Calculated properties

Within HSE06, a neutral vacancy on the In sublattice (next to 2 N) in In$_{4}$NAs$_{3}$ (Amm2, #38) (32 atoms per supercell) is found to have a density of states within about 0.4 eV of the Fermi level of 0.306 states/eV per atom. Substitutional Cd on the Ga site in ScAuGa (P$\bar{6}$m2, #187) (on 1 of 12 sublattice sites) was studied in PBEsol, where its density of states within about 0.4 eV of the Fermi level equals 0.532 states/eV per atom.